Calculated properties

| Formula | Space group | System | Functional | Remark | Lattice thermal conductivity at 300 K (1e17 defects/cm³) [W/(m K)] | Lattice thermal conductivity at 300 K (1e18 defects/cm³) [W/(m K)] | Lattice thermal conductivity at 300 K (1e19 defects/cm³) [W/(m K)] | Lattice thermal conductivity at 300 K (1e20 defects/cm³) [W/(m K)] |
|---|---|---|---|---|---|---|---|---|
| 3C-SiC | No. 216 | phosphorus in an interstitial position, q = +5, no scattering by free electrons or holes | PBEsol (partly with r2SCAN force constants) + T-matrix and Boltzmann transport | the same calculation in r2SCAN missed its lab check on dopants that give free carriers; the defect's scattering is probably a little low; may not be converged in the phonon mesh | 479 | 450 | 334 | 158 |